Calculated properties

r2SCAN meta-GGA predicts that the (11-20) surface of Th3Pt4 (R-3) has a work function of 3.54 eV.
r2SCAN meta-GGA predicts that the (14-50) surface of Y6Pt7Zn (R-3) has a work function of 3.51 eV.
DFT (PBEsol) predicts that the intermetallic VW (221) surface (Fd-3m) has a work function of 4.33 eV.
r2SCAN meta-GGA gives a (130) slab of yttrium gallium sulfide (Y₃GaS₂) (Immm) a work function of 3.22 eV.
r2SCAN meta-GGA predicts that a (101) slab of lanthanum gold germanide (La₂Au₅Ge₃) (Ibam) has a work function of 4.02 eV.
r2SCAN meta-GGA predicts that a (0001) slab of thallium titanium tantalum sulfide (TlTi₂TaS₆) (P-31m) has a work function of 3.67 eV.
r2SCAN meta-GGA predicts that the intermetallic MnIr₃Ga₂ (110) surface (Immm) has a work function of 4.72 eV.
r2SCAN meta-GGA predicts that the intermetallic Lu₂Hf₃ (100) surface (Cmcm) has a work function of 2.95 eV.
r2SCAN meta-GGA gives the Sc₅Se₆S₂ (20-1) surface (P2₁) a work function of 5.91 eV.
r2SCAN meta-GGA predicts that the intermetallic Mg₂FeIr₂ (001) surface (C2/m) has a work function of 3.66 eV.
r2SCAN meta-GGA predicts that a (150) slab of platinum copper boride (Pt₂CuB) (Cmcm) has a work function of 5.20 eV.
r2SCAN meta-GGA predicts that the intermetallic NbPtAl (10-10) surface (P6₃/mmc) has a work function of 5.12 eV.
r2SCAN meta-GGA predicts that a (001) slab of silver niobium selenide (Ag₂Nb₃Se₆) (Pbcn) has a work function of 4.59 eV.
r2SCAN meta-GGA gives the intermetallic ScNiGa₂ (170) surface (Cmcm) (spin polarisation off) a work function of 3.66 eV.
r2SCAN meta-GGA predicts that the intermetallic LaMn₂Ni₃ (041) surface (Cmmm) has a work function of 3.47 eV.
r2SCAN meta-GGA gives the (001) surface of Ti3Re2AuHg (P4/mmm) a work function of 4.34 eV.
r2SCAN meta-GGA predicts that the (0001) surface of Ti3C (P-3m1) has a work function of 4.78 eV.
DFT (PBEsol) predicts that the (105) surface of LuIr2B2 (I4/mmm) has a work function of 3.73 eV.
r2SCAN meta-GGA predicts that a (107) slab of niobium tungsten boride (NbW₂B) (Pmmn) has a work function of 4.69 eV.
r2SCAN meta-GGA predicts that the (110) surface of Ca2PtSi3 (Fmmm) has a work function of 3.85 eV.
r2SCAN meta-GGA predicts that the intermetallic ThRu₂Be₂ (101) surface (Fddd) has a work function of 4.05 eV.
r2SCAN meta-GGA gives a (100) slab of thulium hafnium nitride (TmHfN₂) (Fd-3m) a work function of 1.69 eV.
r2SCAN meta-GGA predicts that the (12-32) surface of Mg2Cu3Ga (R-3m) has a work function of 4.08 eV.
r2SCAN meta-GGA predicts that a (10-13) slab of titanium nitride (Ti₅N₄) (P-3m1) has a work function of 3.24 eV.